DFT results

With r²SCAN, we obtain for Pt2Si (I4/mmm) (in tension along [001], other stresses relaxed) (remark: past the first instability in r2SCAN) a [100] lateral strain at a longitudinal tensile strain of 47.5% of -7.3 %.